First-principles data

| Compound | Symmetry | System | Functional | Mean outward shift of the defect site's first shell of neighbours [Å] | Largest shift of a host atom [Å] |
|---|---|---|---|---|---|
| PbGe | #216 | neutral antisite Pb on the Ge sublattice, periodic cell with 32 atoms | DFT (PBE) | 0.180 | 0.180 |
| ordered Ba0.5Sr0.5TiO3 | #8 | neutral vacancy on the Ti sublattice (site 1 of 2), periodic cell with 30 atoms | DFT-LDA | 0.111 | 0.232 |